* the aqueous cleavage of the Si-N bond of SiF-NH at a corner of the cage Si4(NH)6, whose other corners bear H (a cluster model of silicon nitride) by F⁻, 3 further explicit waters, etchant at 1 mol/L, associative path: PBE0-D3(BJ)/SMD//B3LYP-D4 (remark: this method missed its lab check) G_rel of the 3rd intermediate (adduct, T = 25 °C, zero at isolated reactants) 37.3 kJ/mol